Calculated properties

ScAuZn (No. 63)
functional: AM05
density of states N(E) averaged over approximately E_F ± 0.2 eV: 0.406 states/eV per atom

Ge3Si3N8 (Pm)
functional: PBE
harmonic average of the effective mass of holes over crystal directions: 1.287 m_e

ordered NiGe0.5Si0.5 (No. 31), uniaxially strained by +1% along [100]
functional: r²SCAN
density of states N(E) averaged over approximately E_F ± 0.2 eV: 0.259 states/eV per atom

TaNbSiGe (Pmm2), at 3 GPa
functional: PBEsol
volume: 15.8 A^3/atom

V3Co2NiSi3 (No. 156)
functional: PBEsol
density of states N(E) averaged over approximately E_F ± 0.2 eV: 0.555 states/eV per atom
maximum local spin moment: 0.000 Bohr magnetons

Nb3Se2S4, 2D slab
functional: PBEsol
density of states N(E) averaged over approximately E_F ± 0.2 eV: 0.883 states/eV per atom

Pb2ZrSiO6 (Amm2)
functional: r2SCAN+rVV10
remark: doubtful: it includes the strain energy of another functional's geometry
E_form: -2.59 eV per atom

Gd2FeGa7 (No. 99)
functional: PBE+U
volume: 19.2 A^3/atom

MnTi2SnO6 (R3), +2% biaxial strain in the (0001) plane, other dimensions held
functional: PBE
magnetic moment per atom: 0.50 μ_B/atom

HfGeTe4 (No. 36), +1.5% biaxial strain parallel to (010)
functional: vdW-DF-cx
remark: doubtful: the gap is so narrow that the bands may be crossed or inverted
calculated minimum direct band gap: 0.142 eV

NaLiSe (No. 216), -2.25% biaxial strain parallel to (001)
functional: PBE0@PBE
calculated bandgap: 4.12 eV

AgAuSn (I4/mmm), -1.5% uniaxial strain along [110]
functional: PBEsol
volume: 19.7 A^3/atom